Computed values

the aqueous equilibrium [MoO3(OH)]⁻ + H3PO4 + H2O ⇌ [MoO2(HPO4)(OH)(H2O)2]⁻, ligand, in any protonation state: phosphate by LC-ωPBE-D3(BJ)/SMD//B3LYP-D4 with no outer waters (remark: not checked against measurements, and ωB97M-V/SMD's mean absolute error on binding constants is 8.1 log units) → log K_eq at 25 °C 0.8
aqueous-phase complexation reaction MoO2(OH)2(H2O) + C6H8O7 ⇌ MoO2(C6H7O7)(OH) + 2 H2O, ligand, in any protonation state: citrate by ωB97M-V/SMD//B3LYP-D4 with 12 explicit outer waters (remark: not checked against measurements, and ωB97M-V/SMD's mean absolute error on binding constants is 1.8 log units) → log K_eq at 25 °C 7.7, ΔG°_rxn(25 °C) -44.1 kJ mol⁻¹
reaction [Zr(OH)2(H2O)6]²⁺ + C2H4O2 ⇌ [Zr(C2H3O2)(OH)(H2O)6]²⁺ + H2O in aqueous solution, ligand, in any protonation state: acetate by ωB97M-V/C-PCM//B3LYP-D4 with no outer waters (remark: not checked against measurements, and ωB97M-V/SMD's mean absolute error on binding constants is 8.1 log units) → log K_eq at 25 °C 1.2
aqueous equilibrium [SiO(OH)3]⁻ + HF ⇌ [SiF(OH)4]⁻ by ωB97M-V/SMD//B3LYP-D4 with 12 explicit outer waters (remark: not checked against measurements, and ωB97M-V/SMD's mean absolute error on binding constants is 1.8 log units) → log K_eq at 25 °C 3.7, ΔG°_rxn(25 °C) -21.0 kJ mol⁻¹